Crystal & Case & Method & Remark & E$_t$ − E$_v$ (0/-1), a-Si$_3$N$_4$ [eV] & E$_t$ − E$_v$ (-1/-2), a-Si$_3$N$_4$ [eV] \\
\hline
O vacancy near the interface of SiO2 on Si3N4 (model 2) & 1.3 Å from interface 1 in a-SiO$_2$, coordinated by 2 Si & TASK & one site in one model; includes a wider rearrangement of the stack; the same calculation in HSE06 missed its lab check & 2.77 & 3.64 \\